First-principles data

| Compound | Symmetry | Method | Result | experiment |
|---|---|---|---|---|
| hcp Ti (10-10) surface | - | r2SCAN | work function 3.9 eV | Ti (P63/mmc): work function 4.3 eV |
| AsTe<sub>2</sub>Th<sub>2</sub> | Cmcm | r2SCAN | net magnetic moment 0.0 μB/atom | - |
| Cl<sub>2</sub>NbSe<sub>2</sub> (001) surface | P-1 | HSE06, with the vacuum from r2SCAN+rVV10 | ionisation energy by HSE06 5.73 eV; electron affinity by HSE06 at the most stable face 3.85 eV | - |
| BaGa<sub>2</sub>SiTe<sub>6</sub> (100) surface | I222 | r2SCAN+rVV10 | surface energy 0.2 J/m2 | - |
| Sc<sub>4</sub>Si<sub>4</sub>Sr | Pmmn | r2SCAN | density 3.25 g/cm³; cohesive energy 4.78 eV/atom; states at Fermi level 0.613 per eV per atom | - |
| Al<sub>2</sub>AsSb | Pmc2<sub>1</sub> | HSE06+D3 | theoretical band gap 1.6 eV | - |
| As<sub>4</sub>PbRh<sub>6</sub> | P-6m2 | r2SCAN | density 10.78 g/cm³; energy above competing phases 47 meV/atom; cohesive energy 4.71 eV/atom; states at Fermi level 0.55 per eV per atom | - |
| Be<sub>4</sub>N<sub>12</sub>P<sub>6</sub>Te | I-43m | HSE06 | theoretical least direct gap 5.02 eV; theoretical band gap with spin-orbit coupling 4.76 eV | - |
| CdSe<sub>2</sub>Zn | P-4m2 | DD-RSH-CAM with spin-orbit coupling | theoretical excess of the least direct gap over the band gap by DD-RSH-CAM 0.00 eV | - |
| F<sub>6</sub>NiZn | P312 | r2SCAN+rVV10 | volume 13 Å³/atom | - |
| SrYAsS | R3m | r2SCAN | volume 26 Å³/atom | - |
| C: diamond with 1 Si added and 2 C removed, structure ed5408 | - | PBEsol | energy from the start -4.94 eV | - |